Within transition-state theory on optB88-vdW//r²SCAN+rVV10, the reaction N-H* + Hf(NMe2)4 → N-Hf(NMe2)3* + HNMe2 (Hf(NMe2)4 = tetrakis(dimethylamido)hafnium) at a full inhibitor layer of methanesulfonic acid (bound by MeSO3H + NH2* → CH3SO3* + NH3; 3.4 per nm²) on amorphous Si3N4 with surface densities of 4.3 NH2 and 4.3 NH per nm² (1.16 nm² cell, gas at 10 Pa) (remark: not checked against measurements; its edge-sharing tetrahedra may be unusually reactive; one patch of a glass that a learned potential made; the slab has a lower form; with estimated vibrations) is found to have a log10 of the net turnover frequency in s⁻¹ at 150 °C, neglecting competing reactions of -22.9, a log10 of the net turnover frequency in s⁻¹ at 250 °C, neglecting competing reactions of -19.7 and a log10 of the net turnover frequency in s⁻¹ at 350 °C, neglecting competing reactions of -17.6.
The reaction O-H* + SiH(NMe2)3 → O-SiH(NMe2)2* + HNMe2 (SiH(NMe2)3 = tris(dimethylamino)silane) at a full inhibitor layer of (dimethylamino)trimethylsilane (bound by SiMe3(NMe2) + H* → SiC3H9* + C2H7N; 2.8 per nm²) on amorphous SiO2 surface with an OH density of 4.1 nm⁻² (1.45 nm² cell, gas at 10 Pa) was studied in transition-state theory on HSE06-D3(BJ)//r²SCAN+rVV10 (remark: not checked against measurements; a higher saddle may lie on the way; an unconfirmed saddle; one patch of a glass that a learned potential made; the by-product is still bonded; the slab has a lower form; with estimated vibrations), where its log10 of the net turnover frequency in s⁻¹ at 150 °C, neglecting competing reactions equals -24.7, its log10 of the net turnover frequency in s⁻¹ at 250 °C, neglecting competing reactions equals -20.7 and its log10 of the net turnover frequency in s⁻¹ at 350 °C, neglecting competing reactions equals -17.9.
The reaction Hf(NO3)4 → Hf(NO3)4* (between the inhibitors) at a full inhibitor layer of (dimethylamino)trimethylsilane (bound by SiMe3(NMe2) → SiC5H14N* + ½ H2; 1.9 per nm²) on bare Ru(0001) (1.57 nm² cell, gas at 10 Pa) was studied in transition-state theory on r²SCAN+rVV10 (remark: not checked against measurements; from a constrained structure, not a true saddle; other bonds change too; the adsorbed precursor is ionized, so this holds only at about one per cell; the inhibitors move aside, over an unknown barrier; the top may be a constrained point on the way into the layer; with estimated vibrations), where its log10 of the net turnover frequency in s⁻¹ at 150 °C, neglecting competing reactions equals 4.1, its log10 of the net turnover frequency in s⁻¹ at 250 °C, neglecting competing reactions equals 4.0 and its log10 of the net turnover frequency in s⁻¹ at 350 °C, neglecting competing reactions equals 4.0.
Within transition-state theory on optB88-vdW//r²SCAN+rVV10, the reaction [C5H9O2]* + MoO2Cl2 → Cl* + [C5H9O2]MoO2Cl* at a full inhibitor layer of pivalic acid (bound by tBuCOOH + OH* → C5H9O2* + H2O; 3.6 per nm²) on amorphous Al2O3 with 7.2 OH per nm² (1.11 nm² cell, gas at 10 Pa) (remark: not checked against measurements; a higher saddle may lie on the way; an unconfirmed saddle; one patch of a glass that a learned potential made; the product can fall back, so it assumes a further step that takes 1 s; the slab has a lower form; with estimated vibrations) is found to have a log10 of the net turnover frequency in s⁻¹ at 250 °C, neglecting competing reactions of -21.2, a log10 of the net turnover frequency in s⁻¹ at 400 °C, neglecting competing reactions of -19.5 and a log10 of the net turnover frequency in s⁻¹ at 550 °C, neglecting competing reactions of -18.3.
The reaction Hf(MeCp)2Me(OMe) → C14H19HfO* + H* (by C-H scission; Hf(MeCp)2Me(OMe) = methoxo(methyl)bis(methylcyclopentadienyl)hafnium) at a full inhibitor layer of trimethoxy(propyl)silane (bound by Si(nPr)(OMe)3 → SiC5H13O2* + CH2O* + ½ H2; 2.0 per nm²) on clean W(110) (1.48 nm² cell, gas at 10 Pa) was studied in transition-state theory on optB88-vdW//r²SCAN+rVV10 (remark: not checked against measurements; a product has no bond to the surface, and might desorb; assumes that the H is carried off; the reference layer relaxed to a lower form; with estimated vibrations), where its log10 of the net turnover frequency in s⁻¹ at 150 °C, neglecting competing reactions equals -11.3, its log10 of the net turnover frequency in s⁻¹ at 250 °C, neglecting competing reactions equals -9.4 and its log10 of the net turnover frequency in s⁻¹ at 350 °C, neglecting competing reactions equals -8.6.
Within transition-state theory on optB88-vdW//r²SCAN+rVV10, the reaction MoOF4 → MoOF3* + F* at a full inhibitor layer of acetic acid (bound by AcOH → C2H3O2* + ½ H2; 5.6 per nm²) on clean (100)-oriented TiN surface (1.78 nm² cell, gas at 10 Pa) (remark: not checked against measurements; each molecule is taken to wait as the bound ion; from a constrained structure, not a true saddle; its electronic state is in doubt; other bonds change too; the adsorbed precursor is ionized, so this holds only at about one per cell; the inhibitors move aside, over an unknown barrier; the product can fall back, so it assumes a further step that takes 1 s; with estimated vibrations) is found to have a log10 of the net turnover frequency in s⁻¹ at 250 °C, neglecting competing reactions of -5.0, a log10 of the net turnover frequency in s⁻¹ at 400 °C, neglecting competing reactions of -7.0 and a log10 of the net turnover frequency in s⁻¹ at 550 °C, neglecting competing reactions of -8.3.
Within transition-state theory on optB88-vdW//r²SCAN+rVV10, the reaction [C5H4N]* + Ru(tmm)(CO)3 → [C5H4N]Ru(tmm)(CO)2* + CO (Ru(tmm)(CO)3 = tricarbonyl(trimethylenemethane)ruthenium) at a full inhibitor layer of pyridine (bound by pyridine → C5H4N* + ½ H2; 4.7 per nm²) on clean Cu(111) (1.48 nm² cell, gas at 10 Pa) (remark: not checked against measurements; from a constrained structure, not a true saddle; the final products' energy is unknown; with estimated vibrations) is found to have a log10 of the net turnover frequency in s⁻¹ at 150 °C, neglecting competing reactions of -28.8, a log10 of the net turnover frequency in s⁻¹ at 250 °C, neglecting competing reactions of -23.4 and a log10 of the net turnover frequency in s⁻¹ at 350 °C, neglecting competing reactions of -19.7.
The reaction O-H* + HfCp(NMe2)3 → O-Hf(C5H5)(NMe2)2* + HNMe2 (HfCp(NMe2)3 = (cyclopentadienyl)tris(dimethylamido)hafnium) at a full inhibitor layer of butyltrihydroxysilane (bound by Si(nBu)(OH)3 + OH* → SiC4H11O3* + H2O; 4.2 per nm²) on amorphous HfO2 surface with an OH density of 6.7 nm⁻² (1.19 nm² cell, gas at 10 Pa) was studied in transition-state theory on rev-vdW-DF2//r²SCAN+rVV10 (remark: not checked against measurements; from a constrained structure, not a true saddle; one patch of a glass that a learned potential made; the final products' energy is unknown; the reference layer relaxed to a lower form; with estimated vibrations), where its log10 of the net turnover frequency in s⁻¹ at 150 °C, neglecting competing reactions equals -86.3, its log10 of the net turnover frequency in s⁻¹ at 250 °C, neglecting competing reactions equals -71.2 and its log10 of the net turnover frequency in s⁻¹ at 350 °C, neglecting competing reactions equals -60.9.
Within transition-state theory on optB88-vdW//r²SCAN+rVV10, the reaction Si(nPr)(OMe)3 → Si(nPr)(OMe)2* + OMe* (Si(nPr)(OMe)3 = trimethoxy(propyl)silane) on amorphous TiO2 surface with an OH density of 4.1 nm⁻² (1.46 nm² cell, gas at 10 Pa) (remark: r2SCAN+rVV10 missed its lab check on sticking probabilities; one patch of a glass that a learned potential made; the product can fall back, so it assumes a further step that takes 1 s) is found to have a log10 of the net turnover frequency in s⁻¹ at 150 °C, neglecting competing reactions of 1.0, a log10 of the net turnover frequency in s⁻¹ at 250 °C, neglecting competing reactions of -2.0, a log10 of the net turnover frequency in s⁻¹ at 350 °C, neglecting competing reactions of -4.4 and a log10 of the net turnover frequency in s⁻¹ at 450 °C, neglecting competing reactions of -6.1.
The reaction [C5H13O2Si]* + Ru(EtCp)2 → EtCp* + [C5H13O2Si]Ru(EtCp)* (Ru(EtCp)2 = bis(ethylcyclopentadienyl)ruthenium) at a full inhibitor layer of trimethoxy(propyl)silane (bound by Si(nPr)(OMe)3 + H* → SiC5H13O2* + CH4O; 2.3 per nm²) on hydroxylated monoclinic ZrO2(-111), with 4.5 bridging OH per nm² (1.33 nm² cell, gas at 10 Pa) was studied in transition-state theory on HSE06-D3(BJ)//r²SCAN+rVV10 (remark: not checked against measurements; from a constrained structure, not a true saddle; its electronic state is in doubt; the final products' energy is unknown; with estimated vibrations), where its log10 of the net turnover frequency in s⁻¹ at 150 °C, neglecting competing reactions equals -58.8, its log10 of the net turnover frequency in s⁻¹ at 250 °C, neglecting competing reactions equals -48.0 and its log10 of the net turnover frequency in s⁻¹ at 350 °C, neglecting competing reactions equals -40.5.
Within transition-state theory on rev-vdW-DF2//r²SCAN+rVV10, the reaction thiophene → C4H4S* (with its ring open) on clean Mo(110) (1.12 nm² cell, gas at 10 Pa) (remark: this method missed its lab check on sticking probabilities; the saddle may be that of another motion) is found to have a log10 of the net turnover frequency in s⁻¹ at 150 °C, neglecting competing reactions of 4.4, a log10 of the net turnover frequency in s⁻¹ at 250 °C, neglecting competing reactions of 4.4, a log10 of the net turnover frequency in s⁻¹ at 350 °C, neglecting competing reactions of 4.4 and a log10 of the net turnover frequency in s⁻¹ at 450 °C, neglecting competing reactions of 4.3.
The reaction HfCp(NMe2)3 → Hf(C5H5)(NMe2)2* + NMe2* (HfCp(NMe2)3 = (cyclopentadienyl)tris(dimethylamido)hafnium) on amorphous WO3 with an OH density of 4.1 nm⁻², as a model of native W oxide (1.46 nm² cell, gas at 10 Pa) was studied in transition-state theory on rev-vdW-DF2//r²SCAN+rVV10 (remark: this method missed its lab check on sticking probabilities; one patch of a glass that a learned potential made; the product can fall back, so it assumes a further step that takes 1 s; with estimated vibrations), where its log10 of the net turnover frequency in s⁻¹ at 150 °C, neglecting competing reactions equals -0.6, its log10 of the net turnover frequency in s⁻¹ at 250 °C, neglecting competing reactions equals -3.8, its log10 of the net turnover frequency in s⁻¹ at 350 °C, neglecting competing reactions equals -6.1 and its log10 of the net turnover frequency in s⁻¹ at 450 °C, neglecting competing reactions equals -7.6.
The reaction O-H* + Hf(MeCp)2Me2 → O-Hf(MeCp)2Me* + CH4 (Hf(MeCp)2Me2 = dimethylbis(methylcyclopentadienyl)hafnium) on amorphous Ta2O5 surface with an OH density of 4.7 nm⁻² (1.27 nm² cell, gas at 10 Pa) was studied in transition-state theory on optB88-vdW//r²SCAN+rVV10 (remark: r2SCAN+rVV10 missed its lab check on sticking probabilities; one patch of a glass that a learned potential made; the saddle covers only part of the step; the slab has a lower form), where its log10 of the net turnover frequency in s⁻¹ at 150 °C, neglecting competing reactions equals 4.1, its log10 of the net turnover frequency in s⁻¹ at 250 °C, neglecting competing reactions equals 4.1, its log10 of the net turnover frequency in s⁻¹ at 350 °C, neglecting competing reactions equals 4.0 and its log10 of the net turnover frequency in s⁻¹ at 450 °C, neglecting competing reactions equals 4.0.